Calculated properties

Compound, Symmetry, System, Theory, Result
Sc4CGa2, I4/mmm, -, r2SCAN, cell volume per atom 19.3 Å³ per atom
trigonal CrPtF6, No. 163, lattice fixed to that of CoPtF6, r2SCAN+rVV10, maximum local spin moment 2.560 Bohr magnetons
monoclinic Cd3S2Te, No. 8, "+4.5% (001) biaxial strain, out-of-plane dimension fixed", GW (G0W0 from PBEsol), calculated smallest direct gap 0.923 eV
triclinic Pb4H6Cl10Si4, No. 2, -, rVV10, calculated smallest direct gap 1.917 eV
TaZr2TiN2, Amm2, -, r2SCAN, R at 589 nm 49.19 %; refractive index at 589 nm 3.287; k (589 nm) 2.739; refractive index at 193 nm 1.911; k (193 nm) 2.081
cubic Be5Fe, No. 216, ferromagnetic (111) sheets with alternating magnetization, PBEsol, net spin moment 0.00 μ_B/atom
rhombohedral PbGe11Si2, No. 160, -, PET-OMat-S (machine-learned potential), frequency of the lowest Γ-point optical mode (negative values denote imaginary frequencies) 25.57 cm⁻¹
beta-NbPt3, -, at a pressure of 15 GPa, SG4, mean density of states in a window of roughly ±0.4 eV centred on EF 0.498 states/eV per atom